| Compound | Symmetry | System | Theory | RPBE adsorption potential U_ads(H*) [V] | Electrosorption valence γ of adsorbed H at the RPBE level | U_ads(OH, RPBE) [V] | Electrosorption valency of OH (RPBE) |
|---|---|---|---|---|---|---|---|
| Au2Al2Sn | P6_3/mmc | pH: 0 | RPBE | -0.54 | 1 | 0.41 | -0.90 |